orthorhombic WGe2 in Pnma, No. 62 by r2SCAN meta-GGA -> net spin moment 0.00 Bohr magnetons per atom